Computed values

fluorinated monoclinic HfO₂(1̄11) with 18.3 × 10¹⁴ F atoms/cm², one impact of a neutral 50 eV Ne atom, incident along the normal, on a line that passes 1.14 Å from F 1.0 Å above the top and 1.30 Å from Hf 0.5 Å below the top, slab at 0 K, depths below the host's highest atom, negative above it
functional: r2SCAN molecular dynamics
remark: one trajectory, not a mean
kinetic energy carried by the projectile 0.6 fs into the trajectory: 50.00 eV
kinetic energy carried by the projectile 3.6 fs into the trajectory: 49.81 eV
kinetic energy carried by the projectile 6.6 fs into the trajectory: 47.92 eV
kinetic energy carried by the projectile 9.7 fs into the trajectory: 40.47 eV
kinetic energy carried by the projectile 13.1 fs into the trajectory: 37.70 eV
kinetic energy carried by the projectile 16.5 fs into the trajectory: 33.66 eV

F/Si(100)-(2×1) (two F per dimer, one on each atom), one impact of a neutral 35 eV Ar atom, incident along the normal, aimed at a point 0.1 Å from the highest atom, which is F, on a line that passes 0.11 Å from F 1.5 Å above the top and 0.60 Å from Si at the top, slab at 0 K, depths below the host's highest atom, negative above it
functional: r2SCAN molecular dynamics
remark: one trajectory, not a mean
kinetic energy carried by the projectile 66.1 fs into the trajectory: 0.62 eV
kinetic energy carried by the projectile 105 fs into the trajectory: 0.34 eV
kinetic energy carried by the projectile 188.7 fs into the trajectory: 0.22 eV
kinetic energy carried by the projectile 272.4 fs into the trajectory: 0.51 eV
kinetic energy carried by the projectile 353.4 fs into the trajectory: 0.40 eV
kinetic energy carried by the projectile 437.4 fs into the trajectory: 0.42 eV